EAM (force field) gives hexagonal TiPtAl (space group P6_3/mmc, No. 194) (+2.4% [11-20] uniaxial strain) a mean atomic volume of 16.6 Å³/atom. PET-OMat-S (machine-learned potential) predicts that orthorhombic CsSrI3 (space group Cmcm, No. 63) has a mean atomic volume of 50.4 Å³/atom.